Y2Rh3Cu (R-3m), neutral rhodium vacancy, calculated in a cell of 24 atoms by GGA-PBEsol -> near-Fermi-level density of states (DOS, window half-width ≈ 0.4 eV) 0.735 states/eV per atom